Calculations on ordered BaPt2As0.25P0.75 (space group C222, no. 21) with PET-MAD-S 1.6 (machine-learned potential) yield a transverse speed of sound in a polycrystal of 1.721 km/s and an elastic Debye temperature of 193.0 K.
With PET-OMAD-S (machine-learned potential), we obtain for Li6Ba4TaNbN8 (space group C2) a transverse speed of sound in a polycrystal of 2.526 km/s and an elastic Debye temperature of 339.0 K.